Computed values

At the HSE06 level, interstitial Si in zinc-blende ZnSe [F-43m] (remark: a lower state may be missing; a charge may not be stable; this method missed its lab check on levels) shows a zero-phonon line (ZPL) for hole capture at q = +1 of 1.54 eV, a lattice relaxation energy for hole capture by the +1 charge state of 0.84 eV, a mean energy of the phonons coupled to hole capture by a centre of charge +1 of 20 meV, a lower bound on the HR factor for hole capture at charge +1 of 42.9, a crossing-point barrier for nonradiative multiphonon hole capture by the center in charge state +1 of 0.14 eV and a peak photon energy emitted if hole capture by the +1 charge state is radiative of 0.70 eV.
According to DD-RSH-CAM, a rhenium atom occupying a carbon lattice site in 4H-SiC (site 2a, first coordination shell 4 × Si, average site–Si distance 1.89 Å) has a zero-phonon line (ZPL) for hole capture at q = 0 of 1.93 eV, a lattice relaxation energy for hole capture by the 0 charge state of 0.42 eV, a mean energy of the phonons coupled to hole capture by a centre of charge 0 of 68 meV, a lower bound on the HR factor for hole capture at charge 0 of 6.1, a crossing-point barrier for nonradiative multiphonon hole capture by the center in charge state 0 of 1.37 eV and a peak photon energy emitted if hole capture by the 0 charge state is radiative of 1.51 eV.
According to DD-RSH-CAM, a ruthenium atom occupying a strontium lattice site in tausonite (SrTiO3) has a zero-phonon line (ZPL) for hole capture at q = +1 of 2.19 eV, a lattice relaxation energy for hole capture by the +1 charge state of 0.99 eV, a mean energy of the phonons coupled to hole capture by a centre of charge +1 of 67 meV, a lower bound on the HR factor for hole capture at charge +1 of 14.9, a crossing-point barrier for nonradiative multiphonon hole capture by the center in charge state +1 of 0.36 eV and a peak photon energy emitted if hole capture by the +1 charge state is radiative of 1.19 eV.
According to r2SCAN with HSE06 band edges, a silicon atom occupying a fluorine lattice site in alpha-AlF3 [R-3c] (remark: an unsure finite-size correction) has a zero-phonon line for electron capture in charge state +2 of 5.49 eV, a relaxation energy E_rel (electron capture, initial charge +2) of 1.87 eV, a mean phonon energy of the q → q − 1 electron-capture transition with q = +2 of 69 meV, a lower limit of the Huang-Rhys parameter for electron capture at q = +2 of 27.3, a classical electron capture barrier for charge state +2 of 1.75 eV and a spectral width of the emission at room temperature (e⁻ capture, initial q = +2) of 0.91 eV.
According to DD-RSH-CAM, a tin atom occupying a germanium lattice site in hexagonal GeO2 has a zero-phonon line for electron capture in charge state +1 of 6.54 eV, a relaxation energy E_rel (electron capture, initial charge +1) of 1.87 eV, a mean phonon energy of the q → q − 1 electron-capture transition with q = +1 of 54 meV, a lower limit of the Huang-Rhys parameter for electron capture at q = +1 of 34.9, a classical electron capture barrier for charge state +1 of 2.92 eV and a vertical emission energy for radiative electron capture by the +1 state of 4.67 eV.
At the DD-RSH-CAM level, a zirconium atom occupying a silicon lattice site in low quartz (SiO2) shows a zero-phonon line for electron capture in charge state +1 of 8.84 eV, a relaxation energy E_rel (electron capture, initial charge +1) of 3.89 eV, a mean phonon energy of the q → q − 1 electron-capture transition with q = +1 of 55 meV, a classical electron capture barrier for charge state +1 of 1.57 eV, a vertical emission energy for radiative electron capture by the +1 state of 4.94 eV and a spectral width of the emission at room temperature (e⁻ capture, initial q = +1) of 1.23 eV.
According to r2SCAN with HSE06 band edges, a copper atom occupying an yttrium lattice site in bixbyite Y2O3 (site 8a, first coordination shell 6 × O, average site–O distance 2.28 Å) (remark: this method missed its lab check on levels) has a zero-phonon line (ZPL) for hole capture at q = -2 of 3.33 eV, a lattice relaxation energy for hole capture by the -2 charge state of 1.57 eV, a mean energy of the phonons coupled to hole capture by a centre of charge -2 of 32 meV, a lower bound on the HR factor for hole capture at charge -2 of 48.9, a crossing-point barrier for nonradiative multiphonon hole capture by the center in charge state -2 of 0.49 eV and an emission linewidth at room temperature for hole capture by the -2 charge state of 0.71 eV.
At the r2SCAN+rVV10 with HSE06 band edges level, a hydrogen atom occupying a tellurium lattice site in α-As2Te3 (4i Wyckoff site, 3 As neighbours, mean distance 2.80 Å) (remark: a lower state may be missing; this method missed its lab check on levels) shows a zero-phonon line (ZPL) for hole capture at q = -1 of 0.54 eV, a lattice relaxation energy for hole capture by the -1 charge state of 0.17 eV, a mean energy of the phonons coupled to hole capture by a centre of charge -1 of 21 meV, a crossing-point barrier for nonradiative multiphonon hole capture by the center in charge state -1 of 0.20 eV and an emission linewidth at room temperature for hole capture by the -1 charge state of 0.23 eV.